Simulation summary

Crystal & Functional & Remark & Result \\
\hline
Ta2C on AlN(0001) & r2SCAN with HSE06 band edges & this method failed its lab check & electron barrier height 1.69 eV; hole barrier height 3.92 eV \\
hexagonal TaSi2(10-10)/cubic SrTe(100) interface & r2SCAN+rVV10 & this method failed a lab check: work of separation & work of separation 1.27 J m⁻² \\
NbZn3–4H-SiC(0001) interface & r2SCAN with HSE06 band edges & this method failed its lab check & electron barrier height 1.17 eV; hole barrier height 1.97 eV \\
cubic La2Hf2O7(110)/cubic Au(111) interface & r2SCAN+rVV10 & this method missed its lab check & bulk static εr of the film material along the surface normal 24.9; bulk ε∞,zz of the film material (z along the film normal) 4.33 \\
hexagonal LaBr3(10-10)/cubic BN(111)B interface & r2SCAN+rVV10 & - & work of separation 0.07 J m⁻²; shortest distance across the interface 2.13 Å; interface dipole Δ -1.34 eV \\
cubic YPt2(111)/rhombohedral Sb2TeSe2(0001) interface & r2SCAN+rVV10 & this method failed a lab check: work of separation & work of separation 1.96 J m⁻² \\
cubic AlP(110)/rhombohedral AlF3(10-14) interface & r2SCAN+rVV10 & - & work of separation 1.03 J m⁻²; shortest distance across the interface 1.80 Å; interface dipole Δ -1.40 eV \\
crystalline Pt3W on amorphous Al2O3 with 4.5 O/nm² between them & r2SCAN with HSE06 band edges & a learned potential made the glass; doubtful & hole barrier height 2.526 eV \\
PtZn–AlN(0001) interface & r2SCAN with HSE06 band edges & this method failed its lab check & electron barrier height 3.27 eV; hole barrier height 2.33 eV \\
film of crystalline Ir on a-ZrO2, interfacial oxygen 4.5 nm⁻² & r²SCAN & a learned potential made the glass; this method failed its lab check & eWF 5.472 eV \\
cubic NiAl(110) contact on rhombohedral MgCN2(11-20) & r2SCAN+rVV10 with HSE06 band edges & this method failed a lab check: a barrier's change between two metals on one substrate & electron barrier height 2.68 eV; hole barrier height 2.35 eV \\
Pd(001) on a ZnO(11−20) substrate & r2SCAN+rVV10 & - & equilibrium interface separation deq 1.91 Å \\
tetragonal MoO2(001) contact on cubic LiCl(100) & r2SCAN+rVV10 with HSE06 band edges & this method failed a lab check: a barrier's change between two metals on one substrate & electron barrier height 3.99 eV; hole barrier height 3.91 eV \\
P-3c1 Mg4Nb2O9(0001) on P63/mmc LiNbO2(0001) & r2SCAN+rVV10 with HSE06 band edges & - & band offset VBM(Mg4Nb2O9) − VBM(LiNbO2) -3.02 eV; band offset CBM(Mg4Nb2O9) − CBM(LiNbO2) -0.13 eV \\
KNbO3–SrSn0.75Hf0.25O3 heterointerface, strained to KNbO3 (001) & a dielectric-dependent hybrid with spin–orbit coupling & - & band offset VBM(KNbO3) − VBM(SrHf0.25Sn0.75O3) 0.681 eV; calculated band gap of KNbO3 2.889 eV; calculated band gap of SrSn0.75Hf0.25O3 5.510 eV \\
ZrNi2Ga–GaN(0001) interface & r2SCAN with HSE06 band edges & this method failed its lab check & electron barrier height 1.07 eV; hole barrier height 2.08 eV \\